At the r2SCAN+SOC level, cubic Ag₇Cr (Fm3̄m, no. 225) shows a local orbital moment on Cr for spin quantisation along the a axis of -0.025 Bohr magnetons.